Computed values

1. cubic SrMg₂In (F4̄3m): LDA theoretical Eg 0.00 eV
2. orthorhombic SrPb₃Se₄ (Cmmm), at the lattice parameters of SrPb₃S₄: HSE06 theoretical Eg 0.84 eV